| Compound | Symmetry | System | Method | Remark | Result |
|---|---|---|---|---|---|
| wurtzite gallium(III) nitride | P6_3mc | gold substitutional on gallium (Au(Ga)), charge -2, atom: Ga with 4 N at 1.87 to 1.98 Å, 3.2 Å from the defect | PBEsol ΔSCF on r2SCAN geometries | such values missed their lab check, which had only other elements | Ga 2p core-level shift relative to the perfect crystal -0.95 eV |
| amorphous Ga-Zn-O with Ga:Zn = 2:1 | - | Ga atom (with a share of the trapped electrons; neighbours O at 1.88, 1.92 and 1.93 Å; nearest metal Ga at 2.57 Å; 1.58 Å from the defect) at an O vacancy (charge 0; the missing O was bonded to 3 Ga; nearest metals Ga at 1.6 Å, Ga at 1.7 Å, Ga at 2.4 Å, Ga at 2.8 Å and Zn at 3.1 Å) | r2SCAN ΔSCF | not checked against measurements; a learned potential made the glass; includes a lasting rearrangement of the glass | Ga 2p core-level shift (CLS) from the mean Ga binding energy in the pristine film -1.20 eV |
| amorphous In-Ga-Zn oxide (In:Ga:Zn = 3:1:1) | - | metal with a share of the trapped electrons at an O vacancy (charge 0) | LAK ΔSCF on r2SCAN geometries | not checked against measurements; a learned potential made the glass; some sites may ionize in a larger cell | avg. ΔBE(Ga 2p) (6 Ga sites, vs. mean Ga BE of the defect-free film) -0.24 eV; minimum Ga 2p core-level binding-energy shift over 6 Ga sites (relative to the Ga mean in the defect-free film) -0.56 eV; XPS binding-energy shift of Ga 2p from the gallium average in the defect-free film (highest value among 6 sites where the probed atom is Ga) 0.42 eV; site-to-site variation (1σ) in the Ga 2p core-level shift across the 6 sites where the atom in question is Ga 0.38 eV |
| InGaZnO4 | P2/m | Sb on Ga's site, Ga and Zn ordered in rows, charge +2, atom: Ga with 4 O at 1.86 to 1.95 Å, 3.2 Å from the defect | HSE06 ΔSCF on r2SCAN geometries | such values missed their lab check, which had only other elements | Ga 2p core-level shift relative to the perfect crystal 1.07 eV |
| amorphous In-Ga-O with In:Ga = 1:1 | - | Ga atom (neighbours O at 1.81, 1.85 and 1.86 Å; H at 1.58 Å; nearest metal Ga at 2.98 Å; 1.58 Å from the defect) at an O vacancy holding one H (charge -1; as H on metal; the missing O was bonded to 2 In and 1 Ga; nearest metals Ga at 1.7 Å, In at 2.3 Å, In at 2.4 Å, Ga at 3.1 Å and In at 3.2 Å) | LAK ΔSCF on r2SCAN geometries | not checked against measurements; a learned potential made the glass; metals trap two of the electrons, and in HSE06 such forms are almost never as stable as charge +1; without the cell's charged background, about 0.2 eV higher per unit of positive charge | Ga 2p core-level shift (CLS) from the mean Ga binding energy in the pristine film 0.02 eV |
| amorphous In-Ga-Zn oxide (In:Ga:Zn = 3:1:2) | - | Ga atom (neighbours O at 1.81, 1.84, 1.86 and 1.87 Å; nearest metal Zn at 3.00 Å; 3.27 Å from the defect) at interstitial H (charge +1; as a hydroxyl; nearest metals In at 2.5 Å, Zn at 2.5 Å, Zn at 2.5 Å, Ga at 2.7 Å and Ga at 3.0 Å) | LAK ΔSCF on r2SCAN geometries | not checked against measurements; a learned potential made the glass; without the cell's charged background, about 0.2 eV higher per unit of positive charge | Ga 2p core-level shift (CLS) from the mean Ga binding energy in the pristine film -0.30 eV |
| In-Ga-Zn oxide (amorphous, 2:2:1 metal atomic ratio) | - | Ga atom (with a share of the trapped electrons; neighbours O at 1.84, 1.92 and 2.02 Å; nearest metal In at 2.64 Å; 3.41 Å from the defect) at interstitial H (charge -1; as a hydroxyl; nearest metals Ga at 2.7 Å, In at 2.7 Å, In at 2.8 Å, In at 2.9 Å and In at 3.1 Å) | LAK ΔSCF on r2SCAN geometries | not checked against measurements; a learned potential made the glass; metals trap two of the electrons, and in HSE06 such forms are almost never as stable as charge +1; without the cell's charged background, about 0.2 eV higher per unit of positive charge | Ga 2p core-level shift (CLS) from the mean Ga binding energy in the pristine film -0.61 eV |
| amorphous HfO2 on an amorphous InGa3Zn2O8 substrate | - | Ga atom (bonded to 5 O at 1.89 to 2.03 Å; 2.1 Å from the defect's centre; 2.5 Å into the amorphous InGa3Zn2O8 from the interface) at an O vacancy (charge 0; 2.5 Å into the amorphous InGa3Zn2O8 from the interface) in a stack | HSE06 ΔSCF | atoms' shifts narrowly missed their lab check; one small model of the interface | Ga 2p core-level shift relative to the same atom in the defect-free structure 0.26 eV |
| amorphous In-Ga-Zn oxide (In:Ga:Zn = 1:2:1) | - | Ga atom (neighbours O at 1.88, 1.93, 1.96 and 2.02 Å; H at 1.60 Å; nearest metal Ga at 2.80 Å; 1.6 Å from the defect) at an O vacancy holding one H (charge -1; as H on metal; the missing O was bonded to 1 In and 2 Ga; nearest metals In at 1.6 Å, Ga at 1.7 Å, Ga at 2.0 Å, Zn at 3.4 Å and In at 3.8 Å) | HSE06 ΔSCF on r2SCAN geometries | not checked against measurements; a learned potential made the glass; metals trap two of the electrons, and in HSE06 such forms are almost never as stable as charge +1; without the cell's charged background, about 0.2 eV higher per unit of positive charge | Ga 2p core-level shift (CLS) from the mean Ga binding energy in the pristine film -0.45 eV |
| amorphous In-Ga-O with In:Ga = 3:1 | - | Ga atom (neighbours O at 1.86, 1.91 and 1.97 Å; H at 1.54 Å; nearest metal In at 3.15 Å; 1.54 Å from the defect) at interstitial H (charge -1; as H on metal; nearest metals Ga at 1.5 Å, Ga at 3.0 Å, In at 3.0 Å, Ga at 3.1 Å and Ga at 3.2 Å) | HSE06 ΔSCF on r2SCAN geometries | not checked against measurements; a learned potential made the glass; usually not the lowest form at this charge; without the cell's charged background, about 0.2 eV higher per unit of positive charge | Ga 2p core-level shift (CLS) from the mean Ga binding energy in the pristine film -0.23 eV |
| SiO2 on the polar faces of GaN | - | Ga atom (bonded to 1 H at 1.78 Å and 4 N at 1.98 to 2.02 Å; bonded to the added H; 4.0 Å into the GaN from the interface at the N face (000-1) of GaN) at interstitial H (charge -1; 4.6 Å into the GaN from the interface at the N face (000-1) of GaN) in a stack | PBEsol ΔSCF on HSE06 geometries | atoms' shifts narrowly missed their lab check; one small model of the interface | Ga 2p binding energy shift referenced to the average in the interior of defect-free GaN -0.60 eV; initial-state contribution to the Ga 2p core-level shift relative to the mean line position inside defect-free GaN -0.59 eV; final-state contribution to the Ga 2p binding-energy shift relative to the mean line inside defect-free GaN -0.01 eV |
| amorphous In-Ga-Zn oxide (In:Ga:Zn = 2:1:1) | - | Ga atom (neighbours O at 1.82, 1.85 and 1.92 Å; H at 1.61 Å; nearest metal Zn at 2.79 Å; 1.61 Å from the defect) at an O vacancy holding one H (charge +1; as H on metal; the missing O was bonded to 1 Ga and 2 Zn; nearest metals Ga at 1.9 Å, Zn at 2.0 Å, Zn at 2.8 Å, Zn at 3.0 Å and Zn at 3.3 Å) | LAK ΔSCF on r2SCAN geometries | not checked against measurements; a learned potential made the glass; without the cell's charged background, about 0.2 eV higher per unit of positive charge | Ga 2p core-level shift (CLS) from the mean Ga binding energy in the pristine film 0.59 eV |
| amorphous Ga2O3 | - | Ga atom (neighbours O at 1.84, 1.90, 1.91 and 2.00 Å; nearest metal Ga at 2.88 Å; 2.26 Å from the defect) at an O vacancy (charge +2; the missing O was bonded to 3 Ga; nearest metals Ga at 2.3 Å, Ga at 2.4 Å, Ga at 2.7 Å, Ga at 3.0 Å and Ga at 3.3 Å) | r2SCAN ΔSCF | not checked against measurements; a learned potential made the glass; without the cell's charged background, about 0.2 eV higher per unit of positive charge | Ga 2p core-level shift (CLS) from the mean Ga binding energy in the pristine film 1.11 eV |
| amorphous Ga-Zn oxide (Ga:Zn = 5:1) | - | nearest metal to an H on metal at an O vacancy holding one H (charge +1) | r2SCAN ΔSCF | not checked against measurements; a learned potential made the glass; without the cell's charged background, about 0.2 eV higher per unit of positive charge; some sites include a lasting rearrangement of the glass | avg. ΔBE(Ga 2p) (6 Ga sites, vs. mean Ga BE of the defect-free film) 0.09 eV; minimum Ga 2p core-level binding-energy shift over 6 Ga sites (relative to the Ga mean in the defect-free film) -0.13 eV; XPS binding-energy shift of Ga 2p from the gallium average in the defect-free film (highest value among 6 sites where the probed atom is Ga) 0.29 eV |
| amorphous In-Ga-Zn oxide (In:Ga:Zn = 4:2:3) | - | Ga atom (neighbours O at 1.82, 1.83, 1.91 and 1.99 Å; nearest metal Zn at 2.89 Å; 2.32 Å from the defect) at an O vacancy (charge +2; the missing O was bonded to 2 In, 1 Ga and 1 Zn; nearest metals In at 2.0 Å, Zn at 2.3 Å, Ga at 2.3 Å, In at 2.7 Å and In at 3.4 Å) | r2SCAN ΔSCF | not checked against measurements; a learned potential made the glass; the structure isn't a minimum in HSE06; without the cell's charged background, about 0.2 eV higher per unit of positive charge | Ga 2p core-level shift (CLS) from the mean Ga binding energy in the pristine film 0.47 eV |
| amorphous In-Ga-O with In:Ga = 1:2 | - | Ga atom (with a share of the trapped electrons; neighbours O at 1.89, 1.90 and 1.95 Å; nearest metal In at 2.62 Å; 3.42 Å from the defect) at interstitial H (charge -1; as a hydroxyl; nearest metals Ga at 2.3 Å, Ga at 2.6 Å, Ga at 2.7 Å, In at 2.8 Å and Ga at 3.1 Å) | r2SCAN ΔSCF | not checked against measurements; a learned potential made the glass; metals trap two of the electrons, and in HSE06 such forms are almost never as stable as charge +1; includes a lasting rearrangement of the glass; without the cell's charged background, about 0.2 eV higher per unit of positive charge | Ga 2p core-level shift (CLS) from the mean Ga binding energy in the pristine film -0.61 eV |
| In-Ga-Zn oxide (amorphous, 2:3:1 metal atomic ratio) | - | Ga atom (neighbours O at 1.83, 1.86 and 1.89 Å; H at 1.62 Å; nearest metal Ga at 2.81 Å; 1.62 Å from the defect) at an O vacancy holding one H (charge -1; as H on metal; the missing O was bonded to 2 In, 1 Ga and 1 Zn; nearest metals In at 1.5 Å, In at 1.8 Å, In at 2.6 Å, In at 2.8 Å and Ga at 3.4 Å) | HSE06 ΔSCF on r2SCAN geometries | not checked against measurements; a learned potential made the glass; metals trap two of the electrons, and in HSE06 such forms are almost never as stable as charge +1; without the cell's charged background, about 0.2 eV higher per unit of positive charge | Ga 2p core-level shift (CLS) from the mean Ga binding energy in the pristine film -0.22 eV |
| In-Ga-Zn oxide (amorphous, 1:1:4 metal atomic ratio) | - | Ga atom (neighbours O at 1.83, 1.83 and 1.85 Å; H at 1.69 Å; nearest metal Zn at 2.91 Å; 1.69 Å from the defect) at an O vacancy holding two H (charge +2; as one H on metal and a hydroxyl; the missing O was bonded to 1 Ga and 2 Zn; nearest metals Ga at 1.8 Å, Zn at 1.9 Å, Zn at 2.9 Å, Ga at 3.3 Å and Zn at 3.4 Å) | LAK ΔSCF on r2SCAN geometries | not checked against measurements; a learned potential made the glass; without the cell's charged background, about 0.2 eV higher per unit of positive charge | Ga 2p core-level shift (CLS) from the mean Ga binding energy in the pristine film 0.52 eV |
| In-Ga-Zn oxide (amorphous, 1:4:1 metal atomic ratio) | - | Ga atom (neighbours O at 1.84, 1.90, 1.94, 1.96 and 2.03 Å; nearest metal Ga at 2.92 Å; 2.51 Å from the defect) at interstitial H (charge +1; as a hydroxyl; nearest metals Ga at 2.5 Å, Ga at 2.5 Å, Ga at 2.7 Å, Ga at 2.7 Å and Ga at 2.8 Å) | HSE06 ΔSCF on r2SCAN geometries | not checked against measurements; a learned potential made the glass; without the cell's charged background, about 0.2 eV higher per unit of positive charge | Ga 2p core-level shift (CLS) from the mean Ga binding energy in the pristine film 0.30 eV |
| In-Ga-Zn oxide (amorphous, 1:1:2 metal atomic ratio) | - | Ga atom (with a share of the trapped electrons; neighbours O at 1.87, 1.90 and 1.93 Å; nearest metal Zn at 2.53 Å; 1.55 Å from the defect) at an O vacancy (charge 0; the missing O was bonded to 1 Ga and 2 Zn; nearest metals Ga at 1.5 Å, Zn at 1.6 Å, Zn at 1.7 Å, Zn at 3.2 Å and Ga at 3.3 Å) | LAK ΔSCF on r2SCAN geometries | not checked against measurements; a learned potential made the glass | Ga 2p core-level shift (CLS) from the mean Ga binding energy in the pristine film -0.43 eV |
| In-Ga-Zn oxide (amorphous, 1:3:6 metal atomic ratio) | - | Ga atom (with a share of the trapped electrons; neighbours O at 1.84, 1.86 and 1.89 Å; nearest metal Ga at 2.74 Å; 1.43 Å from the defect) at an O vacancy (charge 0; the missing O was bonded to 2 Ga and 2 Zn; nearest metals Ga at 1.4 Å, Ga at 1.6 Å, Zn at 2.1 Å, Zn at 2.5 Å and Zn at 3.3 Å) | LAK ΔSCF on r2SCAN geometries | not checked against measurements; a learned potential made the glass | Ga 2p core-level shift (CLS) from the mean Ga binding energy in the pristine film -0.64 eV |
| amorphous In-Ga-Zn oxide (In:Ga:Zn = 10:1:1) | - | Ga atom (neighbours O at 1.83, 1.84, 1.85 and 1.88 Å; nearest metal In at 3.20 Å), defect-free, quenched sample 4 | HSE06 ΔSCF on r2SCAN geometries | not checked against measurements; a learned potential made the glass | Ga 2p core-level shift (CLS) from the mean Ga binding energy in the pristine film 0.33 eV |